Calculated properties

tetragonal ZnSiAs2(100) on tetragonal MgGeP2(100), fit 2; r2SCAN+rVV10 (remark: not checked against measurements); VBO (ZnSiAs2 − MgGeP2) 0.67 eV; CBO (ZnSiAs2 − MgGeP2) 0.31 eV